Calculated properties

* boron nitride (BN) (R3̄m, no. 166): rev-vdW-DF2 ρ_calc 2.31 g cm⁻³, formation energy ΔEcp relative to the most competing phases -1187 meV/atom [measured: BN (phase not stated): density = 2.27 g/cm³ (ceramic)]